Computed values

Task: estimate the ωB97X-D3(BJ) result for gaseous OsO2Cl2⁺ (doublet, cation of: dichlorodioxoosmium).
Answer: Hirshfeld charge of the osmium atom 0.88 e, Hirshfeld charge on each O atom -0.08 e, Hirshfeld charge on each Cl atom 0.14 e, Hirshfeld spin population ρ_spin(Os) 0.53, spin population (Hirshfeld) of each oxygen atom 0.07 and spin population (Hirshfeld) of each chlorine atom 0.16

Q: What does ωB97X-D3(BJ) give for gaseous Os(OH)⁺ (quintet, cation of: hydroxoosmium)?
A: The Hirshfeld charge of the osmium atom is 0.93 e, the Hirshfeld charge on the OH ligand is 0.07 e, the Hirshfeld spin population ρ_spin(Os) is 3.65 and the Hirshfeld spin population on the hydroxo ligand is 0.35.

Q: What does ωB97X-D3(BJ) give for gaseous OsOF4⁻ (doublet, anion of: tetrafluorooxoosmium)?
A: The Hirshfeld charge of the osmium atom is 0.57 e, the Hirshfeld charge of the oxygen atom is -0.30 e, the minimum Hirshfeld charge on a single F atom is -0.37 e, the maximum F partial atomic charge (Hirshfeld) is -0.26 e, the Hirshfeld spin population ρ_spin(Os) is 0.64 and the Hirshfeld spin population ρ_spin(O) is 0.27.

Task: estimate the ωB97X-D3(BJ) result for gaseous OsOCl2⁻ (doublet, anion of: dichlorooxoosmium).
Answer: Hirshfeld charge of the osmium atom 0.01 e, Hirshfeld charge of the oxygen atom -0.35 e, Hirshfeld charge on each Cl atom -0.33 e, Hirshfeld spin population ρ_spin(Os) 0.72, Hirshfeld spin population ρ_spin(O) 0.22 and spin population (Hirshfeld) of each chlorine atom 0.03

Q: What does ωB97X-D3(BJ) give for gaseous OsMe4⁻ (doublet, anion of: tetramethylosmium)?
A: The Hirshfeld charge of the osmium atom is 0.15 e, the least positive Hirshfeld group charge among the methyl ligands is -0.36 e, the most positive methyl ligand charge (Hirshfeld) is -0.22 e, the Hirshfeld spin population ρ_spin(Os) is 0.81, the minimum stockholder (Hirshfeld) spin population summed over the atoms of one methyl ligand is 0.02 and the highest Hirshfeld spin population on one methyl ligand is 0.08.

Task: estimate the ωB97X-D3(BJ) result for gaseous OsO3⁻ (doublet, anion of: osmium trioxide).
Answer: Hirshfeld charge of the osmium atom 0.29 e, minimum Hirshfeld charge on a single O atom -0.45 e, maximum O partial atomic charge (Hirshfeld) -0.42 e, Hirshfeld spin population ρ_spin(Os) 0.55, lowest spin population on an individual oxygen atom from Hirshfeld analysis 0.05 and highest oxygen atomic spin population (Hirshfeld) 0.36

Task: estimate the ωB97X-D3(BJ) result for gaseous OsCl3⁻ (quintet, anion of: osmium trichloride).
Answer: Hirshfeld charge of the osmium atom 0.09 e, Hirshfeld charge on each Cl atom -0.36 e, Hirshfeld spin population ρ_spin(Os) 3.24 and spin population (Hirshfeld) of each chlorine atom 0.25

Task: estimate the ωB97X-D3(BJ) result for gaseous OsO2F2⁺ (doublet, cation of: difluorodioxoosmium).
Answer: Hirshfeld charge of the osmium atom 1.18 e, Hirshfeld charge on each O atom -0.04 e, Hirshfeld charge on each F atom -0.05 e, Hirshfeld spin population ρ_spin(Os) 0.64, spin population (Hirshfeld) of each oxygen atom 0.06 and spin population (Hirshfeld) of each fluorine atom 0.12